Calculated properties

an O vacancy with added H near the interface of amorphous Al2O3 on amorphous InGaZn4O7, 0.1 Å into the amorphous Al2O3 from interface 1 by DFT-HSE06 (remark: one site in one model; a nearby site is lower; a lower state of another sort isn't counted; a lower structure may be missing; the passivant doesn't stay bonded at the defect; includes a wider rearrangement of the stack; not checked against measurements) => binding energy (positive if bound) relative to interstitial H 4.5 Å into the amorphous Al₂O₃, Fermi level at the VBM of amorphous InGaZn₄O₇ -0.94 eV, binding energy versus interstitial H 4.5 Å into amorphous Al₂O₃, positive if bound, EF at the center of the a-InGaZn₄O₇ band gap -0.94 eV
interstitial oxygen in amorphous indium gallium zinc oxide (In:Ga:Zn = 5:1:6), at a site where it rests at charge 0 as a peroxide ion, with O bonded to Zn at 1.97 Å, Zn at 1.99 Å, and O bonded to In at 2.15 Å, In at 2.24 Å by DFT-r2SCAN (remark: a learned potential made the glass; not checked against measurements, and a related check on crystals missed; one site in one model) => (0/2-) thermodynamic transition level above the valence band edge 0.82 eV
hydroxylated m-ZrO₂(1̄11) with 4.5 bridging OH/nm², reaction [C4H10O3P]H* + Ru(EtCp)2 → [C4H10O3P]Ru(EtCp)* + EtCpH (Ru(EtCp)2 = bis(ethylcyclopentadienyl)ruthenium) at a full inhibitor layer of butylphosphonic acid (bound by BuPO3H2 + OH* → PC4H10O3* + H2O; 4.5 per nm²), less one molecule per cell,, 1.33 nm² slab cell, gas phase at 10 Pa by transition-state theory on rev-vdW-DF2//r2SCAN+rVV10 (remark: not checked against measurements; from a constrained structure, not a true saddle; the reference layer relaxed to a lower form; with estimated vibrations) => Arrhenius parameter Ea for the rate constant from the adsorbed state at 250 °C 2.82 eV, log10(k/s⁻¹) from the adsorbed state at 250 °C -14.7, base-10 logarithm of the reverse rate coefficient in s⁻¹ at 250 °C 2.9, log10 of the reaction probability per surface collision at 250 °C -25.4
wurtzite AlN with Zn on 4.17% of the cation sites and Si on 4.17% of the cation sites, stress-free, one quasi-random Al44Zn2Si2N48 cell by DFT-HSE06 (remark: this method missed its lab check) => theoretical band gap (counting any defect levels) 5.18 eV